* hydroxylated α-cristobalite SiO<sub>2</sub>(101) (single silanols, 4.9 OH/nm²), band of the Si-O stretch of OH bonded to Si (mixed with the motion of the slab's own bonds; the higher in wavenumber of 2 such; one mode per cell) at the reacting site after the step O-HfI3* + H2S → O-HfI2(SH)* + HI (earlier: HfI4 binds at O-H and loses I as HI), 1.6 nm² per periodic cell: rev-vdW-DF2 (remark: the product may have lower forms) average length of the stretching bonds 1.625 Å